According to GGA-PBE, the (001) facet of Hf2TiN3 [Immm] (4.7 Å thick film) has a DOS near EF (about ±0.2 eV) of 0.764 states/eV per atom.
According to GGA-PBE, the (0001) facet of hexagonal tantalum disilicide (4.4 Å thick film) has a DOS near EF (about ±0.2 eV) of 0.580 states/eV per atom.
According to GGA-PBE, the (110) surface of Ti2GaAl [Pmmm] (11.6 Å film) has a DOS near EF (about ±0.2 eV) of 1.105 states/eV per atom.
At the GGA-PBEsol level, purple plague (gold dialuminide) shows a DOS near EF (about ±0.2 eV) of 0.305 states/eV per atom and a mean carrier speed at the Fermi energy of 10.90 10⁵ m/s.
According to GGA-PBE, the (010) facet of PdNiSi2 [P21/m] (6.8 Å thick film) has a DOS near EF (about ±0.2 eV) of 0.407 states/eV per atom.
According to PW91, the (11-20) facet of ordered Ta0.5Nb0.5C [P-6m2] (7.6 Å thick film) has a DOS near EF (about ±0.2 eV) of 0.409 states/eV per atom.
According to r2SCAN+D3(BJ), the (100) facet of CaBe2Ge2 [P4/nmm] (10.1 Å thick film) has a DOS near EF (about ±0.2 eV) of 0.337 states/eV per atom.
According to AM05, the (11-20) facet of ordered Hf0.5Zr0.5 [P-6m2] (4.8 Å thick film) has a DOS near EF (about ±0.2 eV) of 1.349 states/eV per atom.
At the GGA-PBE level, the (11-20) surface of Hf4N3 [R3m] (4.8 Å film) shows a DOS near EF (about ±0.2 eV) of 0.681 states/eV per atom.
According to GGA-PBEsol, the (0001) facet of Fe2O3 (diiron trioxide) [R-3c] (4.4 Å thick film) (remark: doubtful) has a DOS near EF (about ±0.2 eV) of 0.821 states/eV per atom, a spin polarization around the Fermi energy of 26.35 % and a maximum local spin moment of 2.404 μB.
According to WC, TiPdSi2 [Pmc21] has a DOS near EF (about ±0.2 eV) of 0.429 states/eV per atom.
According to rev-vdW-DF2, Co2Cu [P2/m] has a DOS near EF (about ±0.2 eV) of 1.135 states/eV per atom, a spin polarization around the Fermi energy of -71.69 % and a maximum local spin moment of 1.603 μB.
According to GGA-PBE, the (001) surface of AgAl3 [C2/m] (5.0 Å film) (remark: doubtful) has a DOS near EF (about ±0.2 eV) of 0.366 states/eV per atom.
According to PBE+D3(BJ), the (110) surface of AgCuO4 [Imma] (6.1 Å film) has a DOS near EF (about ±0.2 eV) of 0.814 states/eV per atom.
At the r2SCAN meta-GGA level, the (100) facet of IrCu5 [C2/m] (6.3 Å thick film) shows a DOS near EF (about ±0.2 eV) of 0.597 states/eV per atom.
At the GGA-PBE level, the (110) facet of Nb3Al8 [C2/m] (7.1 Å thick film) shows a DOS near EF (about ±0.2 eV) of 0.584 states/eV per atom.
At the PBE+D3 level, the (11-20) facet of La2AgCuSi2 [P-6m2] (8.5 Å thick film) shows a DOS near EF (about ±0.2 eV) of 0.599 states/eV per atom.
According to optB86b-vdW, CdSnTe2 [R-3m] has a DOS near EF (about ±0.2 eV) of 0.265 states/eV per atom and a mean carrier speed at the Fermi energy of 5.723 10⁵ m/s.
According to DFT-LDA, the (10-10) facet of C14 Laves phase TiFe2 (4.0 Å thick film) (remark: doubtful) has a DOS near EF (about ±0.2 eV) of 1.727 states/eV per atom.
At the PW91 level, a (0001) film of Cu2Al3 (~10 Å thick, outermost Al replaced by Ir) shows a DOS near EF (about ±0.2 eV) of 0.585 states/eV per atom.
At the GGA-PBEsol level, a (0001) film of HfSn2 (approximately 13 Å thick) shows a DOS near EF (about ±0.2 eV) of 0.615 states/eV per atom.
At the DFT-LDA level, the (110) surface of PtNi3Al4 [P4/mmm] (8.2 Å film) shows a DOS near EF (about ±0.2 eV) of 0.422 states/eV per atom.
According to r2SCAN meta-GGA, the (100) facet of LaNiBN [P4/nmm] (5.6 Å thick film) has a DOS near EF (about ±0.2 eV) of 0.491 states/eV per atom.
At the GGA-PBEsol level, the (100) surface of ZrTiN [Cmmm] (10.4 Å film) shows a DOS near EF (about ±0.2 eV) of 0.684 states/eV per atom.